- Ga3In4Sb2As5 [#160]: PET-OMAD-S (machine-learned potential) second-order elastic constant C44 22.42 GPa, Poisson's ratio (Voigt–Reuss–Hill average) 0.287, Vickers hardness predicted by an empirical model 3.946 GPa, longitudinal sound speed in the polycrystalline material 3.972 km/s, transverse acoustic velocity v_T in polycrystalline form 2.171 km/s, Debye temperature Θ_D from the average sound velocity 238.7 K
- Sn2Ge7Si3 [#156]: PET-OMat-S (machine-learned potential) second-order elastic constant C44 32.47 GPa, Poisson's ratio (Voigt–Reuss–Hill average) 0.229, Vickers hardness predicted by an empirical model 5.546 GPa, longitudinal sound speed in the polycrystalline material 4.759 km/s, transverse acoustic velocity v_T in polycrystalline form 2.822 km/s, Debye temperature Θ_D from the average sound velocity 318.6 K